Crystal & Case & Functional & Remark & Intrinsic-atomic-orbital (IAO) charge of Y (ground state) [e] \\
\hline
a-Y$_{2}$O$_{3}$ on a-SiO$_{2}$ & Y atom (bonded to 6 O at 2.17 to 2.45 Å; 0.3 Å into the amorphous SiO2 from the interface) in a stack & HSE06 & one small model of the interface & 1.36 \\